First-principles data

gaseous AgCl(PEt3) by PBE0-D3(BJ) -> Ag-L bond length (L bound through Cl) 2.291 Å, Ag-L bond length (L bound through P) 2.324 Å, intrinsic atomic orbital partial charge on the central silver 0.43 e, Bader charge of the central Ag atom 0.30 e
gaseous AgCl(CNMe), CNMe: methyl isocyanide by PBE0-D3(BJ) -> Ag-L bond length (L bound through Cl) 2.271 Å, Ag-L bond length (L bound through C) 2.009 Å, intrinsic atomic orbital partial charge on the central silver 0.57 e, Bader charge of the central Ag atom 0.49 e